Calculated properties

bilayer of H-MoSeTe (Se-Mo-Te from the bottom) sliding from AbA BcB to AbA CaC stacking, sites lettered from the bottom, anions in capitals
functional: optB86b-vdW
remark: not checked against measurements
lattice constant (fixed at the monolayer value): 3.405 Å
change in electrostatic potential difference across the slab (vacuum above minus vacuum below): 110.5 mV
magnitude of ΔP_2D/2 on switching (out-of-plane dipole per unit area): 0.489 pC/m

a bilayer of WSiGeN4 (N-Si-N-W-N-Ge-N from the bottom) on WSiGeN4 (N-Ge-N-W-N-Si-N from the bottom) sliding from AbBcBbA BaAcAaB to AbBcBbA CbBaBbC stacking, sites lettered from the bottom, anions in capitals
functional: r2SCAN+rVV10
remark: not checked against measurements
lattice constant (fixed at the monolayer value): 2.945 Å
magnitude of ΔV across a lone WSiGeN$_{4}$ layer on this lattice: 0.501 V
interlayer binding energy (in AbBcBbA BaAcAaB stacking): 30.69 meV/Å²
sliding barrier (out of AbBcBbA BaAcAaB stacking): 50.86 meV per unit cell
sliding barrier per area (out of AbBcBbA BaAcAaB stacking): 6.773 meV/Å²
sliding barrier (out of AbBcBbA CbBaBbC stacking): 0.56 meV per unit cell

a bilayer of MoSSe (S-Mo-Se from the bottom) on MoSSe (Se-Mo-S from the bottom) sliding from AbA BcB to AbA CaC stacking, at +4% biaxial strain, sites lettered from the bottom, anions in capitals
functional: rev-vdW-DF2
remark: not checked against measurements
in-plane lattice parameter a constrained to the monolayer value with the stated strain applied: 3.357 Å
change in electrostatic potential difference across the slab (vacuum above minus vacuum below): 170.0 mV
magnitude of ΔP_2D/2 on switching (out-of-plane dipole per unit area): 0.753 pC/m
C11 component of the monolayer's 2D stiffness tensor: 93.6 N/m
C12 component of the monolayer's 2D stiffness tensor: 22.1 N/m

a bilayer of PtSSe (S-Pt-Se from the bottom) on GaS sliding from AbbA BaC to AbbA CbA stacking, sites lettered from the bottom, anions in capitals, strained to a common lattice
functional: DFT (LDA)
remark: not checked against measurements
lattice const.: 3.562 Å
change in electrostatic potential difference across the slab (vacuum above minus vacuum below): -180.0 mV
magnitude of ΔP_2D/2 on switching (out-of-plane dipole per unit area): 0.797 pC/m
interlayer sliding barrier from the AbbA CbA stacking: 32.15 meV per unit cell
sliding barrier per area (out of AbbA CbA stacking): 2.925 meV/Å²
sliding barrier relative to AbbA BaC stacking: 12.61 meV per unit cell

CuAlP$_{2}$Se$_{6}$ monolayer, CuInP$_{2}$S$_{6}$ structure type, relaxed from a polar start, dipole pointing up
functional: DFT (LDA)
remark: not checked against measurements; another form is lower than the polar one
lattice const.: 6.194 Å
thickness between the outermost atomic planes: 3.34 Å
2D sheet polarization normal to the plane (positive toward the top): 3.99 pC/m
electrostatic potential jump across the slab, top minus bottom vacuum: 0.451 V

bilayer of H-MoSTe (S-Mo-Te from the bottom) on H-MoSTe (Te-Mo-S from the bottom) sliding from AbA BaB to AbA CbC stacking, sites lettered from the bottom, anions in capitals
functional: optB86b-vdW
remark: not checked against measurements
lattice constant (fixed at the monolayer value): 3.339 Å